DFT results

[PBE+U] Gd3Pd4Bi8 (Pbam, no. 55): volume = 26.5 Å³/atom
[PBE0@PBE] HfPtS2Se2, sheet, in-plane εxx = εyy = +3.2% (remark: doubtful): electron affinity = 4.75 eV